First-principles data

## La$_{5}$AgZn$_{4}$, (110) film, ca. 8 Å thick, outermost silver exchanged for gold
HSE06 results
calculated band gap: 0.00 eV

## CoCl$_{3}$ (space group #148)
MVS results
calculated band gap: 1.49 eV

## Sc2PdCu2 (space group I4/mmm), (100) surface, 9.9 Å film
PBEsol results
calculated band gap: 0.00 eV

## NpS2 (space group P4/nmm), (001) surface, 22.4 Å film
PBEsol results
calculated band gap: 0.00 eV

## CsLiCdSe$_{2}$ (space group #119)
HSE06 results
calculated band gap: 2.63 eV

## La2SnI2 (space group P-3m1), sheet, 3 layers
HSEsol results
calculated band gap: 0.47 eV

## Cs2RbScF6, (110) film, about 13 Å thick (on the ordered crystal's own axes), with Cl for the outermost F
PBEsol results
calculated band gap: 3.52 eV

## TaPtSe$_{2}$Te$_{2}$ (space group #6), sheet, 1L nanosheet
LDA results
calculated band gap: 0.00 eV

## MnB (space group #63), (001)-oriented surface, 13.2-Å-thick slab
HSEsol results
calculated band gap: 0.00 eV
experimental value: bulk MnB (Pnma): band gap = 0 eV (a metal, no gap)

## ZnCo$_{3}$Te$_{4}$O$_{12}$ (space group #2)
N12 results
remark: not the ground state
calculated band gap: 0.22 eV

## Sc$_{6}$Zn$_{5}$Si (space group #65), (010)-oriented surface, 14.0-Å-thick slab
HISS results
calculated band gap: 0.00 eV

## Hf$_{3}$Pt$_{2}$Se$_{10}$ (space group #12), sheet, 1L nanosheet
HSEsol results
calculated band gap: 1.35 eV